DFT results

aqueous conversion of [Mn(C10H12N2O8)(H2O)]²⁻ (pentagonal bipyramidal, sextet, ligand bound by 2 amine N and 4 carboxyl O) to [Mn(C10H12N2O8)]²⁻ (octahedral, sextet, ligand bound by 2 amine N and 4 carboxyl O), balanced by liquid water; ligand, in any protonation state: ethylenediaminetetraacetate by PBE0-D3(BJ)/SMD//B3LYP-D4 with no outer waters (remark: not checked against measurements) => ΔG°(25 °C) -5.7 kJ mol⁻¹
the aqueous conversion of [Ti(SO4)(H2O)5]⁺ (octahedral, doublet, ligand bound by 1 sulfuryl O) to [Ti(HSO4)(OH)(H2O)4]⁺ (octahedral, doublet, ligand bound by 1 sulfuryl O, protonated at sulfuryl O), balanced by liquid water; ligand, in any protonation state: sulfate by r2SCAN-D4/SMD//B3LYP-D4 with no outer waters (remark: not checked against measurements) => ΔG°(25 °C) 14.0 kJ mol⁻¹
aqueous conversion of [Cu(C4H4O5)(H2O)3]⁻ (roughly seesaw, singlet, ligand bound by 1 carboxyl O, protonated at alcohol O) to [Cu(C4H4O5)(H2O)2]⁻ (T-shaped, singlet, ligand bound by 1 carboxyl O, protonated at alcohol O), balanced by liquid water; ligand, in any protonation state: L-malate by PBE0-D3(BJ)/SMD//B3LYP-D4 with no outer waters (remark: not checked against measurements) => ΔG°(25 °C) 6.0 kJ mol⁻¹
aqueous conversion of [Sn(SO4)(OH)(H2O)2]⁻ (distorted seesaw, singlet, ligand bound by 1 sulfuryl O) to [Sn(SO4)(OH)]⁻ (trigonal pyramidal, singlet, ligand bound by 2 sulfuryl O), balanced by liquid water; ligand, in any protonation state: sulfate by r2SCAN-D4/SMD//B3LYP-D4 with no outer waters (remark: not checked against measurements) => ΔG°(25 °C) -5.0 kJ mol⁻¹
aqueous conversion of [Co(C6H12NO4)(H2O)2]⁺ (distorted octahedral, quartet, ligand bound by 2 alcohol OH, 1 amine N and 1 carboxyl O, protonated at coordinated alcohol O ×2) to [Co(C6H12NO4)(H2O)]⁺ (trigonal bipyramidal, quartet, ligand bound by 2 alcohol OH, 1 amine N and 1 carboxyl O, protonated at coordinated alcohol O ×2), balanced by liquid water; ligand, in any protonation state: bicinate by ωB97M-V/SMD//B3LYP-D4 with no outer waters (remark: not checked against measurements) => ΔG°(25 °C) 11.6 kJ mol⁻¹
aqueous conversion of [Cr(C2H5O7P2)(OH)(H2O)3]⁻ (octahedral, quartet, ligand bound by 2 phosphoryl O, protonated at alcohol O and phosphoryl O) to [Cr(C2H4O7P2)(H2O)3]⁻ (octahedral, quartet, ligand bound by 1 alcohol O and 2 phosphoryl O, protonated at phosphoryl O), balanced by liquid water; ligand, in any protonation state: 1-hydroxyethane-1,1-diphosphonate by r2SCAN-D4/SMD//B3LYP-D4 with no outer waters (remark: not checked against measurements) => ΔG°(25 °C) 7.7 kJ mol⁻¹
the aqueous conversion of [Ba(H2PO4)(H2O)8]⁺ (capped square antiprismatic, singlet, ligand bound by 1 phosphoryl O, protonated at phosphoryl O ×2) to [Ba(H2PO4)(H2O)6]⁺ (square antiprismatic, singlet, ligand bound by 1 phosphoryl O and 1 phosphoryl OH, protonated at coordinated phosphoryl O and phosphoryl O), balanced by liquid water; ligand, in any protonation state: phosphate by r2SCAN-D4/SMD//B3LYP-D4 with no outer waters (remark: not checked against measurements) => ΔG°(25 °C) -11.6 kJ mol⁻¹
the aqueous conversion of [Ce(C6H6NO6)(H2O)5] (distorted capped square antiprismatic, doublet, ligand bound by 1 amine N and 3 carboxyl O) to [Ce(C6H6NO6)(H2O)4] (dodecahedral, doublet, ligand bound by 1 amine N and 3 carboxyl O), balanced by liquid water; ligand, in any protonation state: nitrilotriacetate by ωB97M-V/SMD//B3LYP-D4 with no outer waters (remark: not checked against measurements) => ΔG°(25 °C) 0.5 kJ mol⁻¹
aqueous conversion of [Ru(C2H7NO)(OH)(H2O)4]⁺ (octahedral, singlet, ligand bound by 1 amine N, protonated at alcohol O) to [Ru(C2H7NO)(OH)(H2O)3]⁺ (octahedral, singlet, ligand bound by 1 alcohol OH and 1 amine N, protonated at coordinated alcohol O), balanced by liquid water; ligand, in any protonation state: ethanolamine by PBE0-D3(BJ)/SMD//B3LYP-D4 with no outer waters (remark: not checked against measurements) => ΔG°(25 °C) -0.8 kJ mol⁻¹
aqueous conversion of [Ce(C3H2O4)2(OH)(H2O)2]²⁻ (distorted pentagonal bipyramidal, doublet, ligand bound by 4 carboxyl O) to [Ce(C3H2O4)2(OH)(H2O)3]²⁻ (dodecahedral, doublet, ligand bound by 4 carboxyl O), balanced by liquid water; ligand, in any protonation state: malonate by ωB97M-V/SMD//B3LYP-D4 with no outer waters (remark: not checked against measurements) => ΔG°(25 °C) 10.7 kJ mol⁻¹